antiferrodistortive TiEuO$_{3}$ / r2SCAN meta-GGA / solar absorptance α$_{s}$ (opaque) 79 % / daylight transmittance of a 10 nm film 93 % / hyperbolic window width 0.00 eV / average imaginary part of the interband relative permittivity (800–2500 nm) 9.9
La3SbP2 in Immm / r2SCAN+rVV10 / solar absorptance α$_{s}$ (opaque) 64 % / daylight transmittance of a 10 nm film 45 % / hyperbolic window width 0.00 eV / average imaginary part of the interband relative permittivity (800–2500 nm) 9.8
Al$_{2}$Ba$_{3}$Ge$_{3}$ in Cmcm / r2SCAN meta-GGA / solar absorptance α$_{s}$ (opaque) 53 % / daylight transmittance of a 10 nm film 23 % / hyperbolic window width 0.00 eV / average imaginary part of the interband relative permittivity (800–2500 nm) 13
SnBaGe in P6$_{3}$/mmc / r2SCAN meta-GGA / solar absorptance α$_{s}$ (opaque) 53 % / daylight transmittance of a 10 nm film 23 % / hyperbolic window width 0.00 eV / average imaginary part of the interband relative permittivity (800–2500 nm) 14
IrLaC$_{2}$ in Cc / r2SCAN meta-GGA / solar absorptance α$_{s}$ (opaque) 58 % / daylight transmittance of a 10 nm film 30 % / hyperbolic window width 0.00 eV / average imaginary part of the interband relative permittivity (800–2500 nm) 7.5
HgCu$_{2}$GeTeSe$_{3}$ in Cm / r2SCAN+rVV10 / solar absorptance α$_{s}$ (opaque) 66 % / daylight transmittance of a 10 nm film 50 % / hyperbolic window width 0.00 eV / average imaginary part of the interband relative permittivity (800–2500 nm) 6.7
PbMgOsO6 in P312 / r2SCAN meta-GGA / solar absorptance α$_{s}$ (opaque) 63 % / daylight transmittance of a 10 nm film 50 % / hyperbolic window width 0.00 eV / average imaginary part of the interband relative permittivity (800–2500 nm) 12
orthorhombic Y4InCBi in Cmcm / r2SCAN meta-GGA / solar absorptance α$_{s}$ (opaque) 55 % / daylight transmittance of a 10 nm film 37 % / hyperbolic window width 0.00 eV / average imaginary part of the interband relative permittivity (800–2500 nm) 22
GaMgSb in Pnma / r2SCAN meta-GGA / solar absorptance α$_{s}$ (opaque) 41 % / daylight transmittance of a 10 nm film 8 % / hyperbolic window width 0.00 eV / average imaginary part of the interband relative permittivity (800–2500 nm) 12
Mg$_{2}$Ba$_{3}$Sb$_{4}$ in C2/m / r2SCAN+rVV10 / solar absorptance α$_{s}$ (opaque) 67 % / daylight transmittance of a 10 nm film 42 % / hyperbolic window width 0.01 eV / average imaginary part of the interband relative permittivity (800–2500 nm) 1.1
GaCaTeO$_{5}$ in C2/c / r2SCAN meta-GGA / solar absorptance α$_{s}$ (opaque) 79 % / daylight transmittance of a 10 nm film 97 % / hyperbolic window width 1.05 eV / average imaginary part of the interband relative permittivity (800–2500 nm) 1.1
Ru$_{2}$FeO$_{6}$ in P4$_{2}$/mnm / r2SCAN+U / solar absorptance α$_{s}$ (opaque) 63 % / daylight transmittance of a 10 nm film 40 % / hyperbolic window width 0.00 eV / average imaginary part of the interband relative permittivity (800–2500 nm) 8.6
CuBaLiAs$_{2}$ in I$\bar{4}$m2 / r2SCAN meta-GGA / solar absorptance α$_{s}$ (opaque) 61 % / daylight transmittance of a 10 nm film 35 % / hyperbolic window width 0.00 eV / average imaginary part of the interband relative permittivity (800–2500 nm) 8.9
BiPdY in P6$_{3}$mc / r2SCAN meta-GGA / solar absorptance α$_{s}$ (opaque) 54 % / daylight transmittance of a 10 nm film 22 % / hyperbolic window width 0.00 eV / average imaginary part of the interband relative permittivity (800–2500 nm) 15
Ba$_{4}$GeSI$_{2}$ in P2/m / r2SCAN+rVV10 / solar absorptance α$_{s}$ (opaque) 77 % / daylight transmittance of a 10 nm film 65 % / hyperbolic window width 0.00 eV / average imaginary part of the interband relative permittivity (800–2500 nm) 3.8
Be$_{3}$Ru$_{2}$ in P4/mbm / r2SCAN meta-GGA / solar absorptance α$_{s}$ (opaque) 46 % / daylight transmittance of a 10 nm film 24 % / hyperbolic window width 0.00 eV / average imaginary part of the interband relative permittivity (800–2500 nm) 30
SnLa$_{4}$SiTe$_{2}$ in P2/m / r2SCAN+rVV10 / solar absorptance α$_{s}$ (opaque) 62 % / daylight transmittance of a 10 nm film 41 % / hyperbolic window width 0.00 eV / average imaginary part of the interband relative permittivity (800–2500 nm) 14
PdCeAs in P6$_{3}$/mmc / r2SCAN meta-GGA / solar absorptance α$_{s}$ (opaque) 53 % / daylight transmittance of a 10 nm film 27 % / hyperbolic window width 0.00 eV / average imaginary part of the interband relative permittivity (800–2500 nm) 8.2
Cu$_{2}$GeTeSe$_{2}$ in Imm2 / r2SCAN meta-GGA / solar absorptance α$_{s}$ (opaque) 64 % / daylight transmittance of a 10 nm film 47 % / hyperbolic window width 0.00 eV / average imaginary part of the interband relative permittivity (800–2500 nm) 8.7
Ag$_{2}$Se in Fm$\bar{3}$m / r2SCAN meta-GGA / solar absorptance α$_{s}$ (opaque) 68 % / daylight transmittance of a 10 nm film 55 % / average imaginary part of the interband relative permittivity (800–2500 nm) 8.6
SnGe$_{7}$ in P$\bar{4}$3m / r2SCAN meta-GGA / solar absorptance α$_{s}$ (opaque) 56 % / daylight transmittance of a 10 nm film 28 % / average imaginary part of the interband relative permittivity (800–2500 nm) 5.3
SnGeSe$_{2}$ in P2$_{1}$/m / r2SCAN+rVV10 / solar absorptance α$_{s}$ (opaque) 40 % / daylight transmittance of a 10 nm film 9 % / hyperbolic window width 0.00 eV / average imaginary part of the interband relative permittivity (800–2500 nm) 18
As$_{2}$Te$_{5}$ in C2/m / r2SCAN+rVV10 / solar absorptance α$_{s}$ (opaque) 47 % / daylight transmittance of a 10 nm film 16 % / hyperbolic window width 0.00 eV / average imaginary part of the interband relative permittivity (800–2500 nm) 22
BiCdNa in P6$_{3}$mc / r2SCAN+rVV10 / solar absorptance α$_{s}$ (opaque) 53 % / daylight transmittance of a 10 nm film 19 % / hyperbolic window width 0.00 eV / average imaginary part of the interband relative permittivity (800–2500 nm) 7.2
SmAuSn in P63mc / r2SCAN meta-GGA / solar absorptance α$_{s}$ (opaque) 48 % / daylight transmittance of a 10 nm film 14 % / hyperbolic window width 0.00 eV / average imaginary part of the interband relative permittivity (800–2500 nm) 13
CuScSi in P2$_{1}$/m / r2SCAN meta-GGA / solar absorptance α$_{s}$ (opaque) 49 % / daylight transmittance of a 10 nm film 20 % / hyperbolic window width 0.00 eV / average imaginary part of the interband relative permittivity (800–2500 nm) 25
Dy3InC in Pm-3m / r2SCAN meta-GGA / solar absorptance α$_{s}$ (opaque) 54 % / daylight transmittance of a 10 nm film 26 % / average imaginary part of the interband relative permittivity (800–2500 nm) 17
Ba3Zn2Bi2Sb2 in C2/m / r2SCAN+rVV10 / solar absorptance α$_{s}$ (opaque) 61 % / daylight transmittance of a 10 nm film 27 % / hyperbolic window width 0.14 eV / average imaginary part of the interband relative permittivity (800–2500 nm) 3.2
BaAuBi in P63/mmc / r2SCAN+rVV10 / solar absorptance α$_{s}$ (opaque) 55 % / daylight transmittance of a 10 nm film 24 % / hyperbolic window width 0.00 eV / average imaginary part of the interband relative permittivity (800–2500 nm) 9.6
La$_{3}$Sb$_{2}$As in Immm / r2SCAN+rVV10 / solar absorptance α$_{s}$ (opaque) 63 % / daylight transmittance of a 10 nm film 42 % / hyperbolic window width 0.00 eV / average imaginary part of the interband relative permittivity (800–2500 nm) 11
cubic perovskite BaGeO$_{3}$ / r2SCAN meta-GGA / solar absorptance α$_{s}$ (opaque) 85 % / daylight transmittance of a 10 nm film 86 % / average imaginary part of the interband relative permittivity (800–2500 nm) 1.8
SnHgCu$_{2}$TeSe$_{3}$ in Cm / r2SCAN+rVV10 / solar absorptance α$_{s}$ (opaque) 66 % / daylight transmittance of a 10 nm film 50 % / hyperbolic window width 0.00 eV / average imaginary part of the interband relative permittivity (800–2500 nm) 7.6